Computed values

HfZr2Ti3N6 (No. 8), +3% equibiaxial strain in (001), other strain components zero / SCAN / electronic density of states near the Fermi level (within about 0.4 eV): 0.403 states/eV per atom